crystal, symmetry, case, functional, calculated energy band gap [eV]
Mg3CdCu6Ga2, "P3m1, No. 156", -, HSE06, 0.00
CuGa3P2S2, "P-4m2, No. 115", -, PBEsol, 0.71
Ag2CuAl2(11-20), "R3m, No. 160", 8.6 Å thick film, HSE06, 0.00
Zr4C2TeSe, P-6m2, "(11-20) surface, 8.7 Å film", HSE06, 0.00